Calculated properties

- a shorted capacitor of tetragonal (P4mm) BaTiO3 (001) between Ir-ended IrAl(001) electrodes, 16 cation planes thick, ending in TiO2 below and BaO above, CsCl-type IrAl strained to fit the film, abrupt single-domain model, at the top electrode: PBEsol on r²SCAN+rVV10 geometries (remark: the same calculation in r2SCAN+rVV10 missed its lab check; the electrode is strained by up to 6.2%; a band edge may be pinned at the Fermi level; carriers spilled into the film in r2SCAN+rVV10, so barriers and fields reflect a pinned band edge, not the interface; includes any change in the interface's bonding) n-type Schottky barrier for P away from the electrode relative to P toward it -0.85 eV
- beta-Si3N4 [P63/m], Ge on N's site, on the N site with 3 Si neighbours at a mean 1.74 Å, net spin 0 μB at charge +3 and 1 μB at charge +2, in a metastable form at charge +2: HISS (remark: it has rearranged away from the named sites; one charge is never the lowest (negative U); such barriers missed their lab check, and real ones can be far lower) ΔE_b for hole capture, q = +2 (classical, from potential energy curves along the configuration coordinate) 0.02 eV, Marcus barrier for hole capture in charge state +2 0.00 eV
- glassy InGaZnO₄, Zn atom (bonded to 4 O; 2.41 Å from the defect) at an O vacancy holding one H (charge +1; as H on metal; the missing O was bonded to 1 In, 1 Ga and 1 Zn; nearest metals In at 1.9 Å, Ga at 2.3 Å, Zn at 2.4 Å, In at 2.8 Å and In at 3.4 Å): HSE06 on r²SCAN geometries (remark: such values missed their lab check; a learned potential made the glass) C_Q(⁶⁷Zn) 34.7 MHz
- perovskite (SrHfO₃)_8 cell with Hf occupying 1 of the Sr positions and 1 more left vacant, lowest arrangement found, stress-free, space group Pmm2, pseudocubic axes a ≤ b ≤ c: r²SCAN+rVV10 (remark: not checked against measurements) length of lattice vector a 4.006 Å, b 4.044 Å, lattice constant c 4.075 Å, volume per formula unit 66.02 Å3, mean interoctahedral B–X–B bond angle 153.2 deg
- Gd-doped wurtzite GaN with Gd on 16.7% of cation sites, (0001) epitaxial film, +3% biaxial strain, alloy modeled by one Ga₄₀Gd₈N₄₈ SQS: DFT (PBEsol) (remark: not checked against measurements) unit-cell dimension a 3.392 Å, c 5.147 Å
- gaseous ZrF2Cl2, name: dichlorodifluorozirconium: ωB97M-V without VV10//ωB97X-D3(BJ) (remark: not checked against measurements) electronic contribution to the mean static polarizability 9.70 Å3
- reaction SiCl* + H* → HCl* + Si* on Si-terminated tetragonal WSi₂(112): harmonic transition-state theory on rev-vdW-DF2 (remark: this method missed its lab check on barriers) log10 of the forward reaction rate per site in s⁻¹ at unit coverages and 200 °C -1.7, log10 of the forward reaction rate per site in s⁻¹ at unit coverages and 300 °C 1.0, log10 of the forward reaction rate per site in s⁻¹ at unit coverages and 400 °C 2.9, log10 k_b (s⁻¹ per site, unit coverages) at 300 °C 10.3
- bare m-HfO₂(001) surface, surface Hf atom (bonded to 6 O; 1.1 Å below the surface's top heavy atom; one of 4 alike): r²SCAN+rVV10 (remark: the surface is metastable, as it has a lower form) smallest bond length d(Hf–O) 1.99 Å, max. Hf-O bond distance 2.52 Å
- gas-phase dissociation GeH3(NHMe) → GeH3 + NHMe: B2GP-PLYP-D3(BJ)//ωB97X-D3(BJ) (remark: not checked against measurements) BDE at 0 K 3.29 eV
- bare (110) face of molybdenum, bis(tert-butylimido)bis(dimethylamido)molybdenum adsorbed on a full inhibitor layer of acetylacetone (enol) (bound by Hacac → C5H7O2* + ½ H2; 3.3 per nm²), less one molecule per cell,, cell footprint 1.54 nm²: optB88-vdW//r²SCAN+rVV10 (remark: not checked against measurements) molecular adsorption energy, E(surface + molecule) − E(surface) − E(molecule) -1.14 eV
- the gas-phase reaction La(vinyl)3 → LaH(vinyl)2 + C2H2: transition-state theory on r²SCAN-D4//PBE0-D3(BJ) (remark: not checked against measurements; the saddle lies below the separated products) decadic logarithm of k∞ in s⁻¹ at a temperature of 200 °C -5.7, decadic logarithm of k∞ in s⁻¹ at a temperature of 300 °C -1.7, decadic logarithm of k∞ in s⁻¹ at a temperature of 400 °C 0.8
- a 6-atom Al cluster on 4H-SiC(0001), with one H on each top Si atom, lowest form found, unreacted with the surface: r²SCAN+rVV10 (remark: this method missed its lab check; a larger cell may hold a lower, longer shape) binding energy per atom relative to isolated adatoms (positive = bound) 1.87 eV, E_form per atom (vs. bulk metal) 1.57 eV, cluster binding energy per atom with respect to atoms in vacuum (> 0 if bound) 2.17 eV, energy to split into supported clusters of 4 and 2 atoms 3.81 eV, energy to split into supported clusters of 3 and 3 atoms 4.09 eV